Simulation summary

Q: What does r²SCAN+U give for Zn5MnO4(BO3)2 (Pmc21)?
A: The site moments (Mn) is 3.06 μB.

Q: What does DFT (r2SCAN) give for Au1 Rh5 Sc6 (Cmmm)?
A: The unscreened plasma energy of free electrons is 4.84 eV, the least unscreened plasma energy over polarisations is 4.33 eV, the lowest plasmon is 11.41 eV, the plasmonic quality −ε1/ε2 at 633 nm is 0.53, the sunlight absorbed by an opaque piece is 40 % and the daylight through a 10 nm film is 50 %.